Computed values

[HSE06+D3(BJ)] C₆H₁₂Se₂ (P-1): mean electron effective mass = 2.40 electron masses
[PBEsol] Y4Zn3Ga (R-3m), +3.6% uniaxial strain along [1-100], other dimensions held: density of states within about 0.2 eV of the Fermi level = 0.942 states/eV per atom, energy relative to the unstrained cell = 10.14 meV/atom, uniaxial stress, positive in tension = 4.098 GPa
[LDA+U] MnHfF₆ (Fm-3m), ferromagnetic alignment: largest spin moment on one atom = 4.678 μB
[PBEsol] FeCoB₂ (P2₁/m), P21/m chemical order, 40% hetero-pairs: density of states within about 0.4 eV of the Fermi level = 0.715 states/eV per atom, spin polarisation near the Fermi level = -29.63 %, largest spin moment on one atom = 0.588 μB, energy relative to the Amm2 order = 6.127 meV/atom
[r²SCAN] Ta₄AlW₅ (P4/mmm), (100) biaxial strain, ε = +2.4%: volume = 16.9 Å³ per atom
[r²SCAN] ScTiGeN (P-3m1): density = 5.317 g/cm³, mean distance to the nearest neighbour = 2.300 Å, lattice constant a = 3.139 Å, lattice constant c = 13.14 Å, mean distance from the Ge site to its 12 nearest neighbours = 2.964 Å
[PBEsol] WZnSi₂ (I-4m2): density of states within about 0.2 eV of the Fermi level = 0.622 states/eV per atom, mean Fermi velocity = 4.101 10⁵ m/s
[PBEsol] ordered Ge₀.₈₇₅Si₀.₁₂₅ (P-4m2): theoretical band gap = 0.16 eV